Simulation summary

[PBEsol] La2O6S (C2/c, no. 15): theoretical band gap = 4.8 eV; vs observed: band gap = 5.3 eV (monoclinic)
[r2SCAN] ordered CdSe0.5Te0.5 (Pmn21, no. 31), (100) slab, 6.7-Å-thick slab: theoretical band gap = 2.1 eV
[GW (G0W0@PBE)] AlGa3P4 (P-43m): theoretical band gap = 2.1 eV
[HSE06] chalcopyrite zinc tin antimonide, (110) slab, 4.5-Å-thick slab: theoretical band gap = 1.1 eV; vs observed: bulk ZnSnSb2 (chalcopyrite, I-42d): band gap = 0.4 eV (298 K)
[r2SCAN] cobalt monoboride (Pnma, no. 62), (001) slab, 5.8-Å-thick slab: theoretical band gap = 0.0 eV; vs observed: bulk CoB (Pnma): band gap = 0 eV (a metal, no gap)
[LDA] ordered BiSbS0.5Te0.5Se2 (Pm, no. 6): theoretical band gap = 0.3 eV
[PBE] CoCu2, thin film exposing the (0001) face, roughly 13 Å in thickness, a {111} face of the cubic parent, outermost copper substituted with magnesium: theoretical band gap = 0.0 eV
[LDA] MnNiS2 (R-3m, no. 166), (10-10) slab, 4.8-Å-thick slab: theoretical band gap = 0.0 eV
[mBJ] ordered Al0.5In1.5O3 (R3, no. 146): theoretical band gap = 3.4 eV
[r2SCAN] CrNbC2, (11-20) film, about 7 Å thick (on the ordered crystal's own axes), with Hf for the outermost Cr (remark: doubtful): theoretical band gap = 0.0 eV
[PBE0@PBE] BaSSe (Cc, no. 9), (010) slab, 4.9-Å-thick slab: theoretical band gap = 3.5 eV
[HSE06] ordered Cs0.5K1.5SeS2 (Cm, no. 8): theoretical band gap = 2.1 eV
[PBE0@PBE] ordered Hf0.5Zr0.5O2 (Pmmn, no. 59), (010) slab, 5.3-Å-thick slab: theoretical band gap = 5.0 eV
[PBE] BC5Li (Amm2, no. 38), (010) slab, 7.6-Å-thick slab: theoretical band gap = 0.6 eV
[HSE06@PBE] 2H-silicon carbide (P63mc, no. 186), (10-10) slab, 8.0 Å layer with hydrogen surface passivation: theoretical band gap = 4.0 eV; vs observed: bulk SiC (2H, P63mc): band gap = 3.3 eV (298 K, indirect, approximate)
[HSE06+D3(BJ)-ATM] Ga12SSe2Te9 (P31m, no. 157): theoretical band gap = 0.9 eV